According to hybrid DFT (HSE06), an O interstitial defect next to a substitutional Au atom in diamond cubic Si (charge 0, spin 1/2, about Cs symmetry, nucleus: Si with 4 Si at 2.35 to 2.36 Å, 2.36 Å from the atom with the most spin, mean of 2 alike) (remark: the isotropic part lacks core polarization) has an A_iso(²⁹Si) of -16.2 MHz and an anisotropic ²⁹Si hyperfine constant b (A∥ = a + 2b) of -4.24 MHz.

According to PBEsol on HSE06 geometries, a H interstitial defect next to a H interstitial defect in β-Si₃N₄ (charge -1, spin 1/2, about Cs symmetry, nucleus: Si with 4 N at 1.71 to 1.74 Å, 5.58 Å from the atom with the most spin) (remark: this charge is never the stable one; the isotropic part lacks core polarization) has an A_iso(²⁹Si) of -15.8 MHz and an anisotropic ²⁹Si hyperfine constant b (A∥ = a + 2b) of -0.68 MHz.